Within PBEsol, Pca2₁ Hf$_{0.5}$Zr$_{0.5}$O$_{2}$ with 6.25% Sn on the cation sites (uniform switching with polar-spacer interchange, (111) film, ε$_{biax}$ = -2%, one quasirandom Hf$_{15}$Zr$_{15}$Sn$_{2}$O$_{64}$ cell) (remark: not checked against measurements) is found to have an energy barrier for polarization reversal of 44.1 meV per formula unit, an energy of the switched state referenced to the as-built state, dopants staying on the same sites of -0.3 meV per formula unit and a c-axis spontaneous polarization, half the polarization change on switching of 57.3 μC/cm².
the reaction HfCp(NH)* + H* → Hf(NH)* + CpH* on Hf/N-terminated HfN(100) was studied in harmonic transition-state theory on optB88-vdW//rev-vdW-DF2 (remark: the same calculation in rev-vdW-DF2 missed its lab check on barriers; the saddle is only one stage's, and another may be higher; DFT didn't follow the whole path), where its log10 of the forward rate coefficient in s⁻¹ per surface site at 200 °C, for unit coverages of the reactants equals -8.4, its log10 of the forward rate coefficient in s⁻¹ per surface site at 300 °C, for unit coverages of the reactants equals -4.9, its log10 of the forward rate coefficient in s⁻¹ per surface site at 400 °C, for unit coverages of the reactants equals -2.4 and its log10 of the backward rate constant in site⁻¹ s⁻¹ at 300 °C and unit coverages equals 10.1.
Nickel atoms randomly occupying tantalum lattice sites in tantalum (Ta) (Im$\bar{3}$m, #229) (3.0 defects per 100 lattice sites, static lattice, directionally averaged) was studied in PBEsol + Kubo-Greenwood, where its residual (zero-temperature) resistivity equals 11.3 μΩ cm and its residual resistivity per unit defect concentration equals 3.8 μΩ cm per % of sites.
a Janus monolayer of SnS-type Ge$_{2}$SSe with the GeS half above and the GeSe half below (energy-minimized from a polar starting model) was studied in r2SCAN+rVV10 (remark: not checked against measurements; another form is lower than the polar one), where its length of the shortest Ge–S bond at the 5-coordinated Ge site equals 2.40 Å, its largest Ge-S separation within the 5-atom coordination shell of Ge equals 3.56 Å, its length of the shortest Ge–Se bond at the 5-coordinated Ge site equals 2.53 Å and its largest Ge-Se separation within the 5-atom coordination shell of Ge equals 3.42 Å.
S on O's site next to a vacancy of Si in α-quartz SiO2 (P3221) (charge 0, C1 symmetry, local vibrational mode: the 2nd highest of 2, mostly of atoms other than the defect's S, in a phonon gap) was studied in r²SCAN (remark: its lab check passed, but had no case like this; the defect's name may not fit its relaxed structure), where its isotopic shift of the harmonic frequency on replacing the defect's ³²S with ³⁴S equals -1.6 1/cm.
HCHO adsorbed on Ir(100) was studied in detailed balance with unit sticking on RPBE//rev-vdW-DF2 (remark: the same calculation in rev-vdW-DF2 missed its lab check on binding energies), where its log₁₀ of the desorption rate coefficient in s⁻¹ at 200 °C equals 11.1, its log₁₀ of the desorption rate coefficient in s⁻¹ at 300 °C equals 12.2 and its log₁₀ of the desorption rate coefficient in s⁻¹ at 400 °C equals 12.9.
Within r²SCAN, InAs (F-43m) (in compression along [110], other stresses relaxed) (remark: past the first instability in r2SCAN) is found to have a compressive true stress σ$_{true}$ at 14% compressive strain of 14.0 GPa, a compressive true stress σ$_{true}$ at 16% compressive strain of 16.1 GPa, a compressive true stress σ$_{true}$ at 18% compressive strain of 17.2 GPa, a compressive true stress σ$_{true}$ at 19% compressive strain of 16.8 GPa and a compressive true stress σ$_{true}$ at 20% compressive strain of 14.7 GPa.
An In atom (bonded to 6 O at 2.09 to 2.32 Å) in In-Ga-O in the amorphous phase (In:Ga at. ratio 2:1) (quenched, defect-free, sample ID 5) was studied in HSE06 on r2SCAN geometries (remark: such values missed their lab check, which had only other elements; a learned potential made the glass; the sign means little, as η is near 1), where its ¹¹⁵In NQCC (C_Q) equals -207 MHz.